Calculated properties

Task: estimate the r2SCAN+rVV10 result for rhombohedral Cd2Ca2P2Te (space group #166).
Answer: E_form -1.1 eV/atom

Q: What does rev-vdW-DF2 give for monoclinic CdTlO2Cl (space group #11) (no spin)?
A: The E_form is -0.9 eV/atom.

Task: estimate the r2SCAN result for orthorhombic Hg2CsSb3 (space group #63).
Answer: E_form -0.2 eV/atom

Q: What does r2SCAN+rVV10 give for monoclinic Au2PbO2 (space group #15)?
A: The E_form is -0.6 eV/atom.

Task: estimate the PBE result for tetragonal AgCl3 (space group #113).
Answer: E_form -0.2 eV/atom

Q: What does HSE06 give for Li2CuP (space group P63/mmc)?
A: The E_form is -0.6 eV/atom.

Q: What does r2SCAN give for rhombohedral SnLi4S3 (space group #166)?
A: The E_form is -1.2 eV/atom.

Task: estimate the r2SCAN+rVV10 result for cubic Cu4Rb3Br12 (space group #229).
Answer: E_form -0.9 eV/atom

Task: estimate the r2SCAN result for La2Be2TiO7 (space group C2/c).
Answer: E_form -3.4 eV/atom

Q: What does r2SCAN+D4 give for triclinic N3S5HO4 (space group #1)?
A: The E_form is -0.3 eV/atom.

Task: estimate the r2SCAN result for monoclinic Ca7N10 (space group #12).
Answer: E_form -0.7 eV/atom

Q: What does r2SCAN give for orthorhombic Al2Ag3Mg (space group #71)?
A: The E_form is -0.1 eV/atom.

Q: What does r2SCAN+U give for rhombohedral CoCuO3 (space group #155)?
A: The E_form is -0.9 eV/atom.

Q: What does r2SCAN give for tetragonal VBaNa2S4 (space group #114)?
A: The E_form is -1.5 eV/atom.

Task: estimate the r2SCAN+U result for tetragonal NbCoBa2O6 (space group #139).
Answer: E_form -2.8 eV/atom

Q: What does r2SCAN give for tetragonal GaZnIr4Mn2 (space group #123)?
A: The E_form is -0.4 eV/atom.

Task: estimate the r2SCAN result for Ir3B2 (space group P63/mmc) (no spin).
Answer: E_form 0.0 eV/atom

Task: estimate the r2SCAN+U result for cubic Fe3Li4O8 (space group #212).
Answer: E_form -1.7 eV/atom

Q: What does r2SCAN give for orthorhombic RhLaC2 (space group #38)?
A: The E_form is -0.4 eV/atom.

Q: What does r2SCAN give for hexagonal AlPtBa2Si2 (space group #187)?
A: The E_form is -0.7 eV/atom.

Task: estimate the r2SCAN result for rhombohedral V4Cu3LiO12 (space group #146).
Answer: E_form -2.1 eV/atom

Task: estimate the r2SCAN result for HoIr2Si2 (space group I4/mmm).
Answer: E_form -1.2 eV/atom

Task: estimate the r2SCAN+U result for cubic ScNiSr2O6 (space group #225).
Answer: E_form -2.5 eV/atom

Q: What does PBE0 give for trigonal Sr2BaF6 (space group #164)?
A: The E_form is -4.1 eV/atom.